DFT results

Compound	Space group	Theory	Result
ZnAl$_2$	#164	anisotropic Eliashberg theory in PBEsol	superconducting temperature by anisotropic Eliashberg theory 1.6 K
YGeSbO6	Cm	DFT (r2SCAN)	mean electron mass 0.42 electron masses
ZrICl	#156	r2SCAN+rVV10	width of the clear window above the lowest plasmon 0.00 eV; width of the hyperbolic range of photon energy 1.30 eV; chroma C* 23; lightness L* 64; redness a* 21; yellowness b* 9
niobium dioxychloride (NbO$_2$Cl)	#11	r2SCAN+rVV10	density 3.65 g/cm³; energy above competing phases 16 meV/atom; cohesive energy 5.96 eV/atom